First-principles data

According to DFT-r2SCAN, a (112) slab of NbGa3 (I4/mmm) (NbGa3-terminated, with NbGa3 beneath) has an isotropic surface stress f (tensile positive) of 3.1 N/m. At the DFT-HSE06 level, a (001) slab of Ca3MgO4 (Pmmm) (terminated by a half-occupied layer of CaO, with Ca beneath, from the bulk band edges) shows an electron affinity (EA) of -0.7 eV. According to DFT-r2SCAN, a (100) slab of La3Si6N11 (P4bm) (N-terminated, with Si beneath, from the bulk band edges) has an ionization potential (IP) of 4.8 eV. At the r²SCAN+rVV10 with HSE06 band edges level, a Sn_In center in ordered AgInSe1.5S0.5 (C2) shows a transition level ε(0/+1) measured from the VBM of 1.15 eV and a transition level ε(0/+1) measured down from the CBM of 0.01 eV.